* α-cristobalite SiO2(101) with 4.9 single silanols per nm², band of the Si-O stretch of O bonded to Hf and Si (mixed with the Hf-O stretch of O bonded to Hf and Si; one mode per cell) at the reacting site before the step Hf-O-H* + SiH3(NiPr2) → Hf-O-SiH3* + HNiPr2 (earlier: HfCl4 binds at O-H and loses Cl as HCl, then H2O replaces the grafted group's Cl with OH, releasing HCl (three times)), 1.6 nm² cell: DFT (PBEsol) (remark: not checked against measurements; rough, from few k-points) absolute IR intensity A per cell (E ∥ surface, both directions summed) 34 km/mol
* InGaZnO4 in P2/m, interstitial F next to interstitial H, Ga and Zn ordered in rows, charge +1, spin 1/2, about C1 symmetry, nucleus: F with 2 Zn at 1.96 to 1.99 Å, 1 Ga at 2.02 Å and 1 H at 2.08 Å, part of the defect, 4.31 Å from the atom with the most spin: PBEsol on HSE06 geometries (remark: a lower, rearranged state exists) ∫(ρ↑ − ρ↓) dV over the atom's Voronoi cell 0.017 electrons